HISS gives TiO2(B) (C2/m) (+1.5% shear strain between [001] and [010]) a computed bandgap energy of 5.1 eV. As measured, TiO2 (TiO2 (B), C2/m) has a band gap of 3.0 eV (n-type). r2SCAN gives BaAl₂S₂Se₂ (Cccm, No. 66) a computed bandgap energy of 3.8 eV. HSE06 predicts that NaZnAsO4 (I-4) has a computed bandgap energy of 5.0 eV. AM05 predicts that ScRhAu₂ (P4/mmm, No. 123) (-1.5% uniaxial strain parallel to [110]) has a computed bandgap energy of 0.0 eV. r2SCAN gives MgAl₂SnO₆ (R3, No. 146) a computed bandgap energy of 4.1 eV. HSE06 gives RbICl₂ (R3̄m, No. 166) a computed bandgap energy of 3.3 eV. r2SCAN-L predicts that Nb₄InC₂Se (P6̄m2, No. 187) has a computed bandgap energy of 0.0 eV. r2SCAN gives VP₄ (C2/c, No. 15) ((100)-plane biaxial strain: -0.8%) a computed bandgap energy of 0.0 eV. B1WC gives β-SrGeP₂O₈ a computed bandgap energy of 6.2 eV. PBEsol+DMFT predicts that CoCuAl₂ (P4/mmm, No. 123) has a computed bandgap energy of 0.0 eV. LDA predicts that KCaI3 (Cmcm) has a computed bandgap energy of 3.4 eV. AM05 gives NbPt (Pmma, No. 51) a computed bandgap energy of 0.0 eV. Measurements on NbPt (phase not stated) find a band gap of 0 eV (a metal, no gap). WC gives ZrWSi (Ima2, No. 46) a computed bandgap energy of 0.0 eV. HSE06 predicts that GaAl2As2Bi (Cm) (on the lattice of GaAl2As2Sb) has a computed bandgap energy of 1.0 eV. LDA predicts that YHBrI (P6₃mc, No. 186) has a computed bandgap energy of 3.0 eV. PBEsol+SOC predicts that MgY₃N (Pm3̄m, No. 221) has a computed bandgap energy of 0.0 eV.